First-principles data

compound; space group; case; theory; remark; result; measured
Hg4SSe2Te; Pmm2; on the lattice of Cd4SSe2Te; DFT-PBEsol; without LO-TO splitting; highest phonon wavenumber at q = 0 (without LO–TO splitting) 231 cm-1; -
CaMg2NSb; No. 123; -; MS2; -; enthalpy of formation -0.8 eV atom⁻¹; -
Ca4MgZnO6; No. 12; -; DFT-r2SCAN; -; static relative permittivity 18; -
tetragonal perovskite lead titanium oxide; -; +1.5% shear deformation between [110] and [001]; DFT (LDA); -; theoretical E_gap 1.9 eV; -
Ta2Ti2CN; Imm2; -; PET-OMat-S (machine-learned potential); without LO-TO splitting; highest phonon wavenumber at q = 0 (without LO–TO splitting) 673 cm-1; -
SnGe4Pb7; No. 156; -; DFT-r2SCAN; -; enthalpy of formation 0.3 eV atom⁻¹; -
γ-indium(II) selenide; No. 160; -; mBEEF; -; theoretical lowest direct band-gap energy E_dir 0.913 eV; smallest direct gap 1.35 eV (rhombohedral)
YScGe2O7; No. 5; -2.4% equibiaxial strain in (001), other strain components zero; DFT-PBEsol; -; "ΔE vs. the undeformed cell 14.77 meV/atom; avg. in-plane stress (+ = tension) -7.818 GPa"; -
KYIn2I2Cl4; P1; -; DFT-PBEsol; -; enthalpy of formation -1.5 eV atom⁻¹; -
Bi2Se2IBr; Pm; +0.8% uniaxial strain along [001]; MACE-MPA-0+D3(BJ) (machine-learned potential); -; lowest zone-centre optic mode frequency (negative when imaginary) 38.06 cm-1; -
NiPt; R-3m; +0.75% biaxial strain in the (10-10) plane; DFT-r2SCAN; -; average volume per atom 13 Å^3/atom; -
PbSn2ZnSe4; No. 8; -; DFT-HSE06; -; enthalpy of formation -0.5 eV atom⁻¹; -
CdZn3Te4; R3m; +4.5% uniaxial strain along [11-20], other dimensions held; DFT-HSE06; -; theoretical lowest direct band-gap energy E_dir 1.692 eV; -
sodium yttrium oxide; No. 194; -1% [11-20] uniaxial strain; PET-OMat-S (machine-learned potential); -; "ΔE vs. the undeformed cell 0.875 meV/atom; applied uniaxial stress (σ > 0 for tension) -1.945 GPa"; -
orthorhombic zinc silicon nitride; No. 33; -; r²SCAN+D3(BJ); -; theoretical E_gap 3.9 eV; -
HfZrMoAu; No. 216; -; PET-OMat-S (machine-learned potential); -; "isotropic shear modulus μ (Hill approximation) 53.35 GPa; E_VRH 143.4 GPa; C11 202.7 GPa; C12 128.6 GPa; C44 68.11 GPa; ν_VRH 0.344"; -
CuGeSiP3; No. 8; -; DFT-r2SCAN; -; average volume per atom 18 Å^3/atom; -
SnTe; R-3m; +1.5% biaxial strain in the (0001) plane; HISS; -; theoretical E_gap 0.0 eV; unstrained SnTe (NaCl type, Fm-3m): band gap 0.18 eV (at L)
Ga3AlAs2Sb2; No. 25; +1.6% equibiaxial strain in (100), other strain components zero; DFT-HSE06; without LO-TO splitting; highest phonon wavenumber at q = 0 (without LO–TO splitting) 349 cm-1; -
Ti3N; No. 65; -; HSEsol; -; average volume per atom 13 Å^3/atom; -
Al5PAsSb3; Imm2; at 3 GPa; r²SCAN+D3(BJ); without LO-TO splitting; highest phonon wavenumber at q = 0 (without LO–TO splitting) 415 cm-1; -
geikielite (magnesium metatitanate); -; -; PBEsol+DMFT; -; "largest screened d-shell local moment in the paramagnetic phase 0.048 μB; max. instantaneous d moment 1.168 μB"; -
TiNi3Li2; P4/mmm; -; DFT-r2SCAN; -; average volume per atom 12 Å^3/atom; -
TiTa2C2; No. 71; -; PET-OMAD-S (machine-learned potential); -; lowest zone-centre optic mode frequency (negative when imaginary) 158.8 cm-1; -